Simulation summary

When an O atom (of a hydroxyl; neighbours Ga at 1.88 Å (which has 4 O), In at 2.21 Å (6 O); H at 1.000 Å; 1.0 Å from the defect) at interstitial H (charge +1; as a hydroxyl; nearest metals Ga at 2.3 Å, In at 2.6 Å, Ga at 2.8 Å, Ga at 2.8 Å and Ga at 2.9 Å) in non-crystalline In–Ga–Zn oxide with [In]:[Ga]:[Zn] = 1:2:1 is calculated with r2SCAN with half a core hole (remark: such values missed their lab check; a learned potential made the glass), the shift in the O K-edge absorption threshold with respect to the same atom without the defect is 2.08 eV and the O K-edge XANES centroid shift (same atom, with defect minus without) is 1.65 eV.

We ran HISS on a-La2O3/a-SiO2 interface with a nearby oxygen vacancy (a-SiO2 side of interface 1, d = 0.3 Å) (remark: one site in one model; shallow levels aren't counted) and found that its stable charge state at the a-La2O3 VBM is 2 e and its equilibrium charge state at EF = EC in a-La2O3 is 0.00 e.

We ran r2SCAN on r2SCAN+rVV10 geometries on cadmium substituting for aluminum at the 180-degree domain wall on (11-20) in wurtzite AlN ((11-20) armchair IDB, defect in the -1 charge state, 107 Å² of wall per defect, wall constrained to stay flat while moving) (remark: not checked against measurements) and found that its domain-wall motion barrier without the defect, for the same wall area is 2.048 eV.

When Cu on Ti's site in tetragonal SrTiO3 [I4/mcm] (net spin 0 μB at charge +1 and 1 μB at charge 0) is calculated with HISS (remark: a lower electronic state was found; depends on the cell's size; may include a distortion of the host itself; such barriers missed their lab check, and real ones can be far lower), the classical electron capture barrier at charge +1 from the configuration coordinate diagram is 0.51 eV, the Marcus barrier for conduction-band electron capture by the +1 charge state is 0.57 eV, the classical h⁺ capture barrier (CCD curve crossing, q_initial = 0) is 0.06 eV and the Marcus-theory energy barrier to hole capture, initial charge 0 is 0.07 eV.

When a C atom (bonded to 2 O and C, and to Si of the surface) of intact adsorbed acetic acid on bare β-Si3N4(10-10) (coverage 0.76 per nm²) is calculated with PBEsol ΔSCF on r2SCAN+rVV10 geometries (remark: not checked against measurements; at best metastable, as a reacted form is lower; a bond of the surface opens), the C 1s core-electron binding energy shift (ΔCEBE) relative to C bound to 2 O and C in an isolated AcOH molecule is -2.59 eV.

We ran r2SCAN meta-GGA on an O atom (bonded to 3 In and 1 Zn; 3.10 Å from the defect) at interstitial H (charge -1; as H on metal; nearest metals In at 1.8 Å, Zn at 2.1 Å, Ga at 2.7 Å, Zn at 3.1 Å and Ga at 3.5 Å) in non-crystalline In–Ga–Zn oxide with [In]:[Ga]:[Zn] = 3:2:1 (remark: such values missed their lab check; a learned potential made the glass; usually not the lowest form at this charge) and found that its ¹⁷O NMR quadrupolar coupling parameter C_Q is 2.49 MHz and its η (EFG) is 0.81.

We ran HSE06 on r2SCAN geometries on a Ga atom (bonded to 5 O; 2.77 Å from the defect) at interstitial H (charge +1; as a hydroxyl; nearest metals Ga at 2.4 Å, Ga at 2.4 Å, Ga at 2.8 Å, Zn at 3.0 Å and Ga at 3.1 Å) in amorphous In-Ga-Zn oxide (In:Ga:Zn = 1:4:1) (remark: such values missed their lab check; a learned potential made the glass) and found that its C_Q(⁷¹Ga) is 18.4 MHz.

When the reaction Al(N(CH3)2)Cl* → AlCl* + N(CH3)2* on Al-terminated NiAl(100) is calculated with optB88-vdW//rev-vdW-DF2 (remark: the same calculation in rev-vdW-DF2 missed its lab check), the forward activation barrier from the adsorbed reactant is 0.81 eV.

When CHCHCHCHCCH* → CHCHCHCH* + CHC* on Hf/N-terminated HfN(100) is calculated with optB88-vdW//rev-vdW-DF2 (remark: the same calculation in rev-vdW-DF2 missed its lab check; a much lower path may exist), the forward activation barrier from the adsorbed reactant is 1.24 eV.

We ran HSE06 hybrid DFT on a Si dangling bond (backed by two N and one O) with an added OH near the Si2N2O/Si(001) interface (a-Si2N2O side of interface 2, d = 3.4 Å) (remark: one site in one model; the passivant also bonds to other atoms) and found that its net magnetic moment (spin only) in charge state 0 is 0.00 μB.

When Mg on In's site next to Si on In's site in bixbyite In2O3 [Ia-3] (charge +1, spin 1/2, on the In site with 6 O at a mean 2.18 Å and the In site with 6 O at a mean 2.19 Å, about C1 symmetry, nucleus: O with 1 Si at 1.68 Å and 1 In at 2.34 Å, 2.62 Å from the atom with the most spin) is calculated with r2SCAN on HSE06 geometries (remark: a lower, rearranged state exists), the ¹⁷O NQCC is -3.89 MHz and the ∫(ρ↑ − ρ↓) dV over the atom's Voronoi cell is 0.078 electrons.

We ran r2SCAN meta-GGA on a Ga atom (bonded to 4 O; 3.94 Å from the defect) at interstitial H (charge -1; as a hydroxyl; nearest metals Zn at 2.3 Å, Zn at 2.5 Å, Zn at 2.5 Å, Zn at 2.6 Å and Zn at 2.9 Å) in amorphous In-Ga-Zn oxide (In:Ga:Zn = 1:1:4) (remark: such values missed their lab check; a learned potential made the glass; metals trap two of the electrons, and in HSE06 such forms are almost never as stable as charge +1; includes a lasting rearrangement of the glass) and found that its C_Q(⁷¹Ga) is 19.3 MHz and its η (EFG) is 0.22.

When solid Fe(C5H3BrI)(C5H5) (C5H3BrI has SMILES Brc1c[cH-]cc1I) (molecular crystal structure, sp. gr. P212121, primitive cell containing 4 f.u.) is calculated with r2SCAN-D4//rev-vdW-DF2 (remark: the same calculation in rev-vdW-DF2 missed its lab check on differences between like compounds), the static-lattice sublimation energy is 87.3 kJ mol⁻¹, the solid-to-gas enthalpy change at 298 K is 83.0 kJ mol⁻¹ and the static sublimation energy (D4 dispersion term only) is 55.3 kJ mol⁻¹.

When Mo on Ga's site in beta-Ga2O3 [C2/m] (on the Ga site with 6 O neighbours at a mean 2.00 Å, net spin 0 μB at charge +3 and 1 μB at charge +2, in a metastable form at charge +3) is calculated with HSE06 hybrid DFT (remark: the host also self-traps holes; such energies were too low in their lab check), the vertical transition energy for radiative hole capture, initial charge state +2 is 0.08 eV and the vertical excitation energy from the VBM to the defect level, initial charge state +3 is 2.27 eV.

When one Se atom on free-standing monolayer h-BN with a six-atom hole (one ring) is calculated with RPBE-D3(0) on r2SCAN+rVV10 geometries (remark: barely checked against measurements), the Eb (most stable site, vs. free atom, positive when bound) is 5.34 eV and the lowest-energy-site energy relative to adsorption on the pristine layer is -4.93 eV.

We ran HSE06 ΔSCF on r2SCAN+rVV10 geometries on an Al atom (bonded to 2 C and Cl, and to As of the surface) of intact adsorbed AlMe2Cl on bare GaAs(110) (coverage 0.74 per nm²) (remark: not checked against measurements) and found that its Al 2p3/2 core-level shift with respect to Al bound to 2 C and Cl in gaseous dimethylaluminum chloride is -2.36 eV.